Simulation summary

A calcium-on-barium antisite (CaBa) in Ba2CaWO6 (barium calcium tungstate) in I4/m, #87 was studied in r2SCAN with HSE06 band edges, where its transition level ε(+/0) measured from the VBM equals 0.86 eV and its transition level ε(+/0) measured down from the CBM equals 3.47 eV. Within r2SCAN, a rhenium-for-molybdenum substitution (ReMo) in 2H-molybdenum disulfide in P63/mmc, #194 (remark: the donor level of Re_Mo is probably too deep) is found to have a transition level ε(+/0) measured from the VBM of 0.81 eV. Within r2SCAN, the fluorine–vacancy complex (F_{i}–V_{Ge}) in zincblende SiGe (alloy in an ordered configuration) (remark: v_Ge–F_i can rearrange into a lower defect) is found to have a transition level ε(−/2−) measured from the VBM of 0.66 eV. Within HSE06, a manganese-for-tungsten substitution (MnW) in Lu2 O6 W1 in P212121, #19 (remark: further charges may be stable) is found to have a transition level ε(2−/3−) measured from the VBM of 4.16 eV and a transition level ε(2−/3−) measured down from the CBM of 0.81 eV. Within r2SCAN, the germanium–carbon complex (GeZr–CO) in monoclinic zirconia in P21/c, #14 (remark: some electrons of C_O–Ge_Zr(-4) may be the host's own) is found to have a transition level ε(2−/4−) measured from the VBM of 4.11 eV. Within HSE06, an indium-for-cadmium substitution (InCd) in Cd4 S2 Se1 Te1 in I-42m, #121 is found to have a transition level ε(+/0) measured from the VBM of 1.57 eV and a transition level ε(+/0) measured down from the CBM of 0.02 eV. V on Sn's site in MgSnO3 in R3c was studied in HSE06, where its transition level ε(+/0) measured from the VBM equals 2.30 eV, its transition level ε(+/0) measured down from the CBM equals 1.85 eV, its transition level ε(0/−) measured from the VBM equals 3.27 eV and its transition level ε(0/−) measured down from the CBM equals 0.87 eV. An indium-for-hafnium substitution (InHf) in o-hafnium oxide in Pca21, #29 was studied in PBE0, where its transition level ε(0/−) measured from the VBM equals 0.99 eV. Within DD-RSH-CAM, a magnesium-for-holmium substitution (MgHo) in HoTaO4 (holmium tantalate) in C2/c, #15 (remark: 4f levels left out) is found to have a transition level ε(3+/2+) measured from the VBM of 1.20 eV and a transition level ε(3+/2+) measured down from the CBM of 5.77 eV. A silicon-for-aluminum substitution (SiAl) in defect chalcopyrite zinc aluminum telluride (2c site (0, 0.5, 0.25)) was studied in HSE06, where its transition level ε(+/0) measured from the VBM equals 1.74 eV, its transition level ε(+/0) measured down from the CBM equals 0.70 eV, its transition level ε(0/−) measured from the VBM equals 1.85 eV and its transition level ε(0/−) measured down from the CBM equals 0.60 eV. Te vacancy in La2Ag2O2TeSe in P4mm was studied in HSE06, where its transition level ε(2+/+) measured from the VBM equals 0.62 eV, its transition level ε(2+/+) measured down from the CBM equals 1.42 eV, its transition level ε(+/0) measured from the VBM equals 0.63 eV and its transition level ε(+/0) measured down from the CBM equals 1.41 eV. A molybdenum-on-neodymium antisite (MoNd) in β-RbNdMo2O8 was studied in r2SCAN with HSE06 band edges (remark: 4f levels left out), where its transition level ε(3+/2+) measured from the VBM equals 1.31 eV, its transition level ε(3+/2+) measured down from the CBM equals 3.82 eV, its transition level ε(2+/+) measured from the VBM equals 2.08 eV, its transition level ε(2+/+) measured down from the CBM equals 3.05 eV, its transition level ε(+/0) measured from the VBM equals 3.03 eV and its transition level ε(+/0) measured down from the CBM equals 2.10 eV. A niobium-for-zirconium substitution (NbZr) in Hf3 S8 Zr1 in R-3m, #166 was studied in HSE06, where its transition level ε(+/0) measured from the VBM equals 1.03 eV, its transition level ε(+/0) measured down from the CBM equals 0.67 eV, its transition level ε(0/−) measured from the VBM equals 1.58 eV and its transition level ε(0/−) measured down from the CBM equals 0.12 eV. Within HSE06, Ge vacancy in Ge5Si11 in P1 (site 1a at 0.49 0.43 0.69) (remark: further charges may be stable) is found to have a transition level ε(+/0) measured from the VBM of 0.11 eV, a transition level ε(+/0) measured down from the CBM of 0.97 eV, a transition level ε(0/−) measured from the VBM of 0.71 eV and a transition level ε(0/−) measured down from the CBM of 0.37 eV. Within HSE06, Ta on Bi's site in BiTa7O19 in P-6c2 is found to have a transition level ε(2+/+) measured from the VBM of 3.50 eV and a transition level ε(2+/+) measured down from the CBM of 0.91 eV. An aluminum-for-hafnium substitution (AlHf) in Ca6 Hf1 O8 in Fm-3m, #225 was studied in HSE06, where its transition level ε(+/0) measured from the VBM equals 1.02 eV, its transition level ε(+/0) measured down from the CBM equals 4.83 eV, its transition level ε(0/−) measured from the VBM equals 1.04 eV and its transition level ε(0/−) measured down from the CBM equals 4.81 eV.